Computed values

r2SCAN+rVV10 gives 4H-SiC(0001) with one H on each top Si atom, after adsorbing 6.1 HCl per nm² (surface unit cell of 0.98 nm²) (remark: a rebuilt layer, which a real surface needn't reach; on the hexagonally stacked one of this polytype's two terraces; this method missed its lab check on level shifts) a highest occupied level of the slab's upper half (relative to vacuum) of -7.03 eV and a lowest unoccupied level of the slab's upper half (relative to vacuum) of -3.83 eV.
HSE06//r2SCAN+rVV10 predicts that hydroxylated monoclinic ZrO2 (001) surface with 7.5 bridging OH/nm², after uptake of 5.6 HCl/nm² (surface unit cell of 1.07 nm²) (remark: a rebuilt layer, which a real surface needn't reach) has a highest occupied level of the slab's upper half (relative to vacuum) of -9.01 eV and a lowest unoccupied level of the slab's upper half (relative to vacuum) of -4.09 eV.